First-principles data

formula & symmetry & system & method & remark & result \\
\hline
the gas-phase protolysis Ir(acac)(cod) + (CH3)2NNH2 → Ir(CH3N(CH3)NH)(cod) + Hacac & - & Hacac: acetylacetone (enol), acac: acetylacetonate, cod: 1,5-cyclooctadiene & PBE0-D3(BJ)//ωB97X-D3(BJ) & the same calculation in ωB97M-V missed its lab check on activation energies; the saddle lies below the separated products & enthalpy barrier at 298 K with respect to the free reactants on the singlet potential energy surface 62.8 kJ/mol \\
hydroxylated monoclinic ZrO₂(1̄11) (bridging OH density 4.5 nm⁻²) & - & band of the Hf-O stretch of O bonded to Hf and three Zr (mixed with the Zr-O stretch of O bonded to Hf and three Zr; Zr-O stretch of O bonded to Hf and Zr; one mode per cell) at the reacting site before the step O-HfCl3* + H2O → O-HfCl2(OH)* + HCl (earlier: HfCl4 binds at O-H and loses Cl as HCl), 1.3 nm² cell & rev-vdW-DF2 & not checked against measurements; less sure, as it couples to atoms that were held & IR band intensity per simulation cell (electric field along the surface normal) 56 km/mol \\
oxygen vacancy in amorphous indium–gallium oxide (In:Ga atomic ratio 1:1) & - & mean over samples & HISS + transition-state theory with r²SCAN prefactors & a learned potential made the glass; not checked against measurements & defect diffusivity at 100 °C in charge state +2, as log10(D in cm²/s) -23.5 \\
layer of atomic H on the Si-terminated C49-TiSi2(021) surface & - & axes a < c < b, 9.8 H atoms/nm² & r²SCAN+rVV10 on rescaled rev-vdW-DF2 geometries & the same calculation in rev-vdW-DF2 missed its lab check on pure metals; the real surface would probably be partly covered by its own adatoms & E_ads per H atom (reference ½ H₂ gas, exothermic < 0) -0.27 eV \\
amorphous Al2O3 on amorphous In3GaZn2O8 & - & O atom (bonded to 1 Zn at 1.95 Å and 2 In at 2.05 to 2.19 Å; 2.8 Å from the defect's centre; 6.5 Å into the amorphous In3GaZn2O8 from the other interface) at Al on In's site with added H (charge +1; 6.9 Å into the amorphous In3GaZn2O8 from the interface) in a stack & PBEsol ΔSCF on HSE06 geometries & atoms' shifts narrowly missed their lab check; one small model of the interface & core-level shift (CLS) of O 1s from its mean binding energy inside the pristine (defect-free) amorphous In₃GaZn₂O₈ 0.16 eV; initial-state component of the O 1s binding-energy shift, referenced to the average peak position inside the pristine a-In₃GaZn₂O₈ 0.16 eV; final-state contribution to the O 1s core-level shift relative to the mean line inside defect-free amorphous In₃GaZn₂O₈ 0.00 eV \\
diffusion of the interstitial O along the Σ5 (310)[001] symmetric tilt grain boundary in fluorite NiSi2 & - & - & RPBE & not checked against measurements & E_seg relative to the same defect in bulk NiSi₂ (negative = bound) -1.54 eV \\
Ba:HfO₂ in the antipolar Pbca phase, 6.25 cation% Ba, with compensating V_O on 3.12% of O sites & - & clamped to the polar phase's (111) plane at -2% biaxial strain, in its own lowest orientation, one quasi-random Hf30Ba2O62 cell & r²SCAN+rVV10 & not checked against measurements & shortest pseudocubic lattice parameter 4.957 Å; intermediate edge length of the pseudocubic cell 5.085 Å; longest pseudocubic lattice constant 5.241 Å \\
elementary step Mo(OH)Cl₄* + * → MoOCl₄* + H* on Mo₅Si₃(110) with Si termination & - & - & RPBE//rev-vdW-DF2 & - & energy barrier for the surface reaction from the adsorbed initial state 0.87 eV \\
bilayer of PtSSe (S-Pt-Se from the bottom) on PtSSe (Se-Pt-S from the bottom) sliding from AcB CaB to AcB AbC stacking & - & sites lettered from the bottom, anions in capitals & r²SCAN+rVV10 & not checked against measurements & shear domain-wall energy per unit length in the FK model 0.947 eV/nm; line energy of a tensile domain wall in the Frenkel-Kontorova model 1.569 eV/nm; domain wall (DW) width (tensile type, Frenkel-Kontorova estimate) 5.02 nm \\
Ar migration along the Ti-terminated Rh(111)/TiN(111) coincidence interface & - & matched at 16:13 surface cells, rotated by 13.9°, TiN strained by -0.4% and -0.4% & PBEsol & the same calculation in r2SCAN missed its lab check; an idealized interface & E_seg relative to the most stable bulk Rh site (negative = bound) -0.75 eV \\
alpha-Al₂O₃ & R3̄c & interstitial tungsten atom (Wᵢ), net spin 0 μB at charge +4 and 1 μB at charge +3 & DD-r²SCAN & the same atoms are lower as another defect; one charge is never the lowest (negative U); the spin is unsure; a lower electronic state was found; it has rearranged away from the named sites & configuration coordinate displacement ΔQ for the +4/+3 transition 2.70 amu^½ Å; maximum displacement of any atom between the q = +4 and q = +3 geometries 0.19 Å \\
cubic W & Im3̄m & randomly distributed In_W substitutional defects, 3.0 per 100 lattice sites, atoms at rest, averaged over directions & LDA + Kubo-Greenwood on PBEsol geometries & spin-orbit coupling, which is left out, would probably raise it & residual resistivity ρ_0 25.3 μΩ cm; residual resistivity per unit defect concentration 8.4 μΩ cm per % of sites \\
hafnon (HfO₄Si) & - & substitutional cobalt on the hafnium site (CoHf), net spin 3 μB at charge -2 and 2 μB at charge -3 & HSE06 & - & configuration coordinate displacement ΔQ for the -2/-3 transition 2.79 amu^½ Å; maximum displacement of any atom between the q = -2 and q = -3 geometries 0.29 Å \\
reaction MoOCl4(g) + 3 SiH3N(CH3)2(g) → MoSi2(s) + SiCl4(g) + 3 CH3NCH2(g) + 5 H2(g) + H2O(g) & - & - & rev-vdW-DF2 & this method missed its lab check, putting depositions too far uphill & reaction energy (electronic) 0.28 eV; Gibbs reaction energy at 200 °C, all gases at 1 bar each -3.62 eV; Gibbs reaction energy at 300 °C, all gases at 1 bar each -4.33 eV; Gibbs reaction energy at 400 °C, all gases at 1 bar each -5.04 eV \\
wurtzite GaN & - & substitutional lithium on the gallium site neighboring substitutional zinc on the gallium site (LiGa–ZnGa), net spin 2 μB at charge -1 and 1 μB at charge -2 & HSE06 & the pair isn't bound at some charges; from an extrapolated curve; such values missed their lab check & energy released on relaxing charge state -1 from the equilibrium geometry of charge state -2 to its own 0.55 eV; Huang–Rhys factor in charge state -1, starting from the geometry of charge state -2 13 \\
bare RuAl(110) & - & ordered monolayer of the phosphonic acid C11H25O3P (R-PO(OH)2 → RPO3H* + ½ H2, R = undecyl), 3.99 molecules per nm², 1 per cell & rev-vdW-DF2 & this kind of calculation missed its lab check; r2SCAN+rVV10's magnetism here may be an artefact; such tilts were far too large & tail tilt angle θ from the surface normal 48 degrees \\
the reaction HCOOH* → HCO* + OH* on Mo(321) precovered with 1.8 acac per nm² & - & 1.67 nm² cell, acac: acetylacetonate & optB88-vdW//rev-vdW-DF2 & the same calculation in rev-vdW-DF2 missed its lab check on clean surfaces' barriers; the layer has a lower arrangement that the search missed; any barrier to entering the layer is left out & TS energy vs. gas-phase reactant -1.51 eV \\
tetragonal O₂Ti & P4₂/mnm & rutile-type structure, in tension along [100], other stresses relaxed & r2SCAN & on a k-mesh that may miss the band edges; past the first instability in r2SCAN & calculated E_gap (tensile strain = 2.5%) 2.27 eV; calculated E_gap (tensile strain = 5%) 2.35 eV; calculated E_gap (tensile strain = 7.5%) 2.38 eV; calculated E_gap (tensile strain = 10%) 2.27 eV; calculated E_gap (tensile strain = 12.5%) 2.18 eV; calculated E_gap (tensile strain = 15%) 2.10 eV \\
HfN & Fm-3m & free-standing 1.12 nm thick (110) film, 7 atomic layers & PBEsol on rescaled r²SCAN geometries & - & Fermi-level DOS per atom 0.364 states/(eV atom) \\
the reaction HCHO* → CH2* + O* on Ir(111) precovered with 7.8 Cl per nm² & - & 1.03 nm² cell & rev-vdW-DF2 & this method missed its lab check on clean surfaces' barriers; the layer rearranges into a higher form than its reference, and a lower one may exist; the barrier may be too high, as the path starts above the reactants' lowest state; the search may have missed a lower arrangement of the layer; a lower path, on which other bonds change too, may exist & reverse E_a relative to isolated adsorbed products 1.36 eV \\
ZrBr₄ on the Al-terminated (110) surface of D0₂₃ ZrAl₃ & - & - & RPBE//rev-vdW-DF2 & the same calculation in rev-vdW-DF2 missed its lab check & adsorption energy E_ads (negative = bound) -1.15 eV; formation energy with Zr(s), HBr(g) and H₂(g) as reference states -6.68 eV \\
the reaction HCOOH* → HCO* + OH* on Ru(10-15) precovered with 8.9 O per nm² & - & 1.35 nm² cell & harmonic transition-state theory on RPBE//rev-vdW-DF2 & the layer rearranges into a higher form than its reference, and a lower one may exist; the barrier may be too high, as the path starts above the reactants' lowest state; the search may have missed a lower arrangement of the layer & 300 °C reverse rate constant per site at unit coverages, log10(k/s⁻¹) 2.0 \\
Zn(C₂H₅)(acac)* → Zn(C₂H₅)* + acac* on Pt(111) & - & acac: acetylacetonate & r²SCAN+rVV10//rev-vdW-DF2 & the same calculation in rev-vdW-DF2 missed its lab check & TS energy vs. gas-phase reactant -2.33 eV \\
amorphous phase of In-Ga-Zn-O with 2:3:1 cation stoichiometry & - & O atom (bonded to 1 In and 2 Ga; 2.80 Å from the defect) at an O vacancy holding two H (charge 0; as two H on metals; the missing O was bonded to 2 In and 1 Ga; nearest metals Ga at 1.8 Å, In at 2.1 Å, In at 2.5 Å, Ga at 3.0 Å and Zn at 3.0 Å) & HSE06 on r²SCAN geometries & such values missed their lab check; a learned potential made the glass & NQCC C_Q for ¹⁷O 6.02 MHz \\
Sb3 cluster adsorbed on clean InP(110) & - & lowest form found, unreacted with the surface & r²SCAN+rVV10 & this method missed its lab check & energy gain per atom on clustering of isolated adatoms (positive if clustering is favorable) 0.56 eV; detachment energy of one atom to an isolated adatom 0.99 eV; per-atom atomisation energy of the adsorbed cluster into gas-phase atoms, leaving the clean slab 2.58 eV \\
rock-salt MgO & - & substitutional silver on the magnesium site (AgMg), charge 0, spin 1/2, about D4h symmetry, nucleus: O with 5 Mg at 1.99 to 2.12 Å and 1 Ag at 2.26 Å, 2.26 Å from the atom with the most spin, mean of 4 alike & HSE06 & - & ¹⁷O A_iso -12.6 MHz; axial component of the ¹⁷O hyperfine tensor, (A∥ − A_iso)/2 -7.83 MHz; eQV_zz/h at the ¹⁷O nucleus -1.00 MHz; electric field gradient asymmetry parameter 0.09; Voronoi spin population of the atom 0.041 electrons; N_s↑ − N_s↓ in the atom's PAW sphere 0.002 electrons \\
Ge(100)-(2×1), with one I on each dimer atom & - & etch step (*Ge)2(*GeI)GeI + HF(g) → (*Ge)2(*GeI)GeF + HI(g) (HF replacing I), 1.28 nm² cell & transition-state theory on HSE06-D3(BJ)//r²SCAN+rVV10 & r2SCAN+rVV10 missed its lab check on barriers & log10 of the rate of passing over the activation barrier in s⁻¹ per available site, gas reactant at 1 Torr, 25 °C -16.6; log10 of the rate of passing over the activation barrier in s⁻¹ per available site, gas reactant at 1 Torr, 250 °C -8.2; log10 of the rate of passing over the activation barrier in s⁻¹ per available site, gas reactant at 1 Torr, 600 °C -3.6; log10 of the surface reaction rate constant in s⁻¹ at 25 °C, from the adsorbed state -10.7; log10 of the surface reaction rate constant in s⁻¹ at 250 °C, from the adsorbed state -1.2 \\
bismuth-doped TiO₂ anatase with interstitial hydrogen (1 Bi in place of Ti and 1 H_int in 16 formula units) & - & lowest arrangement found, stress-free, space group Pm, the ideal anatase cell's axes a ≤ b & r²SCAN+rVV10 & not checked against measurements & a 3.778 Å; lattice constant b 3.802 Å; c 9.887 Å; cell volume divided by the number of formula units 35.50 Å^3; largest departure of a unit-cell angle from 90° 0.3 degrees \\
c-Si & - & substitutional gold dopant neighboring a substitutional gallium dopant (AuSi–GaSi), charge -1, spin 1/2, about Cs symmetry, nucleus: Si with 3 Si at 2.34 to 2.37 Å and 1 Ga at 2.39 Å, 4.49 Å from the atom with the most spin, mean of 2 alike & HSE06 & the isotropic part lacks core polarization & isotropic hyperfine interaction with the ²⁹Si nucleus -12.3 MHz; ²⁹Si anisotropic hyperfine parameter b (with A∥ = a + 2b) -2.78 MHz \\
N_O defect near the interface between amorphous HfO₂ and the amorphous InGa₃Zn₂O₈ beneath it & - & 5.5 Å into the amorphous HfO2 from interface 1, at a site bonded to 4 Hf & HSE06 & one site in one model; a metastable level; includes a wider rearrangement of the stack; this method missed its lab check & (+3/+2) charge transition level above the VBM of amorphous InGa₃Zn₂O₈ 2.12 eV; E_c − E(+3/+2), amorphous InGa₃Zn₂O₈ 0.75 eV; (+3/+2) charge transition level above the VBM of amorphous HfO₂ 1.59 eV; E_c − E(+3/+2), amorphous HfO₂ 3.96 eV; (+1/0) charge transition level above the VBM of amorphous InGa₃Zn₂O₈ 2.50 eV; E_c − E(+1/0), amorphous InGa₃Zn₂O₈ 0.36 eV \\
Si-Si bond of the silicon cluster model SiH₃-SiH₃ undergoing oxidation by HO₂⁻ in aqueous solution & - & 4 further explicit waters, etchant at 1 mol/L, multistep oxidation & ωB97M-V/SMD//B3LYP-D4 & this method missed its lab check & ΔG_RC relative to isolated reactants (T = 25 °C) 18.8 kJ/mol; activation free energy from the separated reactants to the first transition state (Si–O bond formation) at 25 °C 29.7 kJ/mol; Gibbs free energy change for forming the intermediate adduct from the separated reactants at 25 °C 22.3 kJ/mol; relative Gibbs energy of TS2 at 25 °C (forming Si-O, breaking Si-Si and O-O, transferring H, separated reactants = 0) 59.4 kJ/mol; Gibbs free energy of the product complex relative to the separated reactants at 25 °C -504.3 kJ/mol \\
Pmc21 MgZnO₂ doped with 1.3×10^21 cm^-3 Mo on Zn sites (6.25% substitution) & - & ordered alloy, periodic array of neutral dopants, at the undoped r2SCAN lattice, site symmetry 1, no spin-orbit coupling & TASK on r²SCAN geometries & not checked against measurements; another form is close in energy, and other methods may prefer it & calculated mean energy of the lowest majority-channel dopant-induced gap band relative to the valence-band maximum 2.05 eV; calculated lower edge of the lowest majority-spin in-gap impurity band relative to the VBM 2.05 eV; calculated top of the lowest majority-spin impurity-derived gap band above E_v 2.05 eV; occupancy of the lowest majority-spin impurity band in the band gap 100 %; share on Mo of the lowest majority-spin impurity band in the gap 80 %; Mo-neighbor share of the lowest majority-spin in-gap impurity band 16 % \\